Computed values

crystal & case & functional & remark & surface segregation energy from the 6th atomic layer, negative if favorable [eV] & segregation energy from the 6th to the 2nd atomic layer, negative if favorable [eV] & segregation energy from the sixth atomic layer to the third atomic layer, negative if favourable [eV] & energy of the atom in the fourth layer relative to the sixth layer [eV] \\
\hline
clean AlAs(110) & neutral O atom on As's site, 1.36 nm² cell & rev-vdW-DF2//r2SCAN+rVV10 & r2SCAN+rVV10 missed its lab check; includes a rearrangement of the surface; the dopant has lost some of that site's bonds & -1.07 & -0.60 & 0.02 & -0.10 \\
adsorbate-free GaAs(110) at an in-plane lattice strain of +3.0% & neutral P atom on As's site, 1.44 nm² cell & r2SCAN+rVV10 & this method missed its lab check & 0.14 & -0.01 & 0.02 & 0.00 \\